formula  theory  D$_{calc}$ [g/cm3]  energy relative to the most stable decomposition products [meV per atom]
brown phase BaNd$_2$CuO$_5$  r2SCAN  7.19  -25